Task: estimate the r2SCAN ΔSCF on r2SCAN+rVV10 geometries result for a B atom (in BCl2; bonded to 2 Cl, and to O of the surface) of reacted BCl3 (split into BCl2 (on O) and Cl (on Si)) on amorphous SiO2 bearing 4.1 fluorine atoms per square nanometer (surface concentration Γ = 0.69 nm⁻²) (remark: not checked against measurements; one small patch, and a learned potential made the glass; the surface is metastable, as it has a lower form; other products may be lower).
Answer: B 1s core-level shift with respect to B bound to 3 Cl atoms in gaseous BCl3 -0.34 eV, initial-state component of the B 1s binding energy shift with respect to B coordinated by 3 Cl atoms in gaseous BCl3 0.07 eV and core-hole screening part of the B 1s CLS relative to B coordinated to 3 Cl in an isolated BCl3 molecule -0.41 eV

Q: What does harmonic transition-state theory on r2SCAN+rVV10//rev-vdW-DF2 give for the surface reaction HI* + Cl* → HCl* + I* on the W(110) surface (remark: the same calculation in rev-vdW-DF2 missed its lab check on barriers)?
A: The log10 k_fwd (s⁻¹ per site, unit coverages) at 200 °C is 10.5, the log10 k_fwd (s⁻¹ per site, unit coverages) at 300 °C is 10.9, the log10 k_fwd (s⁻¹ per site, unit coverages) at 400 °C is 11.1 and the lg(k_rev/s⁻¹) at 300 °C, site-normalised, unit coverages is 9.8.